{"compound": "a single Pd adatom on α-cristobalite SiO2(101) with 4.9 F per nm²", "system": "unreacted with the surface", "method": "HSE06+D3(BJ)//r²SCAN+rVV10", "remark": "the same calculation in r2SCAN+rVV10 missed its lab check; an atom lies within the surface", "binding energy relative to the free atom (positive = bound) [eV]": 0.44}
{"compound": "single silver adatom on the (110) surface of molybdenum with half a monolayer of oxygen ordered (2×1) in threefold hollow sites", "system": "unreacted with the surface", "method": "RPBE", "remark": "the same calculation in r2SCAN+rVV10 missed its lab check", "binding energy relative to the free atom (positive = bound) [eV]": 1.50}